Simulation summary

Formula; Symmetry; Functional; Result; observed
Fe2CoNi; P4/mmm; r2SCAN; formation energy -0.10 eV/atom; -
LaEuIn4; P63/mmc; r2SCAN; "density 7.21 g/cm³; energy above competing phases 37 meV/atom; cohesive energy 3.24 eV/atom; states at Fermi level 0.64 per eV per atom"; -
AuCN; P6mm; r2SCANh; volume 17.7 Å³/atom; -
EuPdIn; Pnma; PBE; magnetic moment 0.00 μB/atom; -
Li2SmTl4; Pmma; r2SCAN; "density 9.77 g/cm³; states at Fermi level 0.429 per eV per atom"; -
Sn2SiO4; C2/c; r2SCAN+U; magnetic moment 0.00 μB/atom; -
Zr2IBrCl2; P-1; r2SCAN; electronic permittivity by r2SCAN 11.49; -
Sr3PbO4; Pm-3m; r2SCAN; magnetic moment 0.00 μB/atom; -
BaSrBi; I4/mmm; r2SCAN+rVV10; formation energy -1.02 eV/atom; -
Tl2TeBr6; I4/m; a fit to the RPA's screening (on r2SCAN's bands); inverse range of the screening 1.16 Å⁻¹; -
Sb2Po3; R-3m; r2SCAN+D4; volume 34.9 Å³/atom; -
BaPa2O6; P4/mmm; r2SCAN; formation energy -3.76 eV/atom; -
cubic magnesium fluorozirconate; -; r2SCAN; "density 3.00 g/cm³; cohesive energy 5.55 eV/atom"; -
Li4NiFe3O8; Cm; r2SCAN+U; volume 10.8 Å³/atom; -
EuCuSb; P63/mmc; r2SCAN; "shear modulus 37 GPa; Young's modulus 92 GPa"; -
Li3IrO4; C2/m; r2SCAN; magnetic moment 0.00 μB/atom; -
BaGaGeH; P3m1; r2SCAN; "density 5.48 g/cm³; energy above competing phases -33 meV/atom"; -
Co3TaSe4; P-43m; r2SCANh; density 6.15 g/cm³; -
Eu2Zn2P3; C2/m; PBE; magnetic moment 1.99 μB/atom; -
Ca2La2S5; C2/m; PBE; calculated band gap 1.80 eV; -
ScTa2O6Br; Cmcm; r2SCAN+rVV10; calculated band gap 1.24 eV; -
Li3Mg4Al3O10; C2/m; r2SCAN; magnetic moment 0.00 μB/atom; -
ZrCo3B2; R-3m; r2SCAN; formation energy -0.48 eV/atom; -
Y3RhTe4; I-42d; r2SCAN+rVV10; magnetic moment 0.00 μB/atom; -
cesium tetrafluoromanganate(II); I4/mmm; r2SCAN+U; calculated band gap 4.26 eV; -
copper trifluoride; R-3c; HSE06; calculated band gap 3.65 eV; -
TiAuAl; P6_3/mmc; r2SCAN; "shear modulus 63 GPa; Young's modulus 163 GPa"; -
MgV2Te2Se; Ama2; r2SCAN+rVV10; "largest atomic moment 2.51 μB; magnetisation 0.00 T; lead of parallel spins over the best other order -142 meV per magnetic atom"; -
Sc2Cr4Al3C3; C2/m; r2SCAN; "shear modulus 112.7 GPa; Young's modulus 267 GPa"; -
BeCr2S4; Pnma; r2SCAN; "largest atomic moment 2.79 μB; magnetisation 0.60 T; lead of parallel spins over the best other order 11 meV per magnetic atom"; -
m-lithium manganese dioxide; -; PBE; "density 4.11 g/cm³; energy above competing phases 8 meV/atom; cohesive energy 4.80 eV/atom"; LiMnO2 (orthorhombic, Pmmn): density 4.2 g/cm³
Zn2SeS; I-42d; HSEsol; volume 20.8 Å³/atom; -